Calculated properties

With TPSS, we obtain for EuLuCl6 (space group P-6) a total magnetic moment per atom of 0.75 μB per atom.
With PBE, we obtain for AgScTe2 (space group I-42d) (at 1 GPa) an enthalpy relative to the P-4m2 phase of -3.12 meV/atom.
Calculations on Ga8P5As2Sb (space group R3m) with PET-OMat-S (machine-learned potential) yield a formation enthalpy of -0.33 eV atom⁻¹.
With PBEsol, we obtain for SrAl2SnO6 (space group R32) (remark: doubtful) a hole conductivity effective mass (directional harmonic mean) of 2.183 m₀.
With r2SCAN, we obtain for Na2Mn2B2O7 (space group Cc) a total magnetic moment per atom of 0.61 μB per atom.
Calculations on ScMnSi (space group P-62m) (spins ferromagnetic) with PBEsol yield a calculated VBM–CBM gap of 0.00 eV.
Calculations on CoNiIn2 (space group P4/mmm) ((100)-plane biaxial strain: +2%) with WC yield a total magnetic moment per atom of 0.11 μB per atom.
With PBE, we obtain for HfGeSi4N8 (space group Pm) a speed of sound (shear waves, polycrystal) of 3.603 km/s and a Debye temperature from elastic constants of 527.5 K.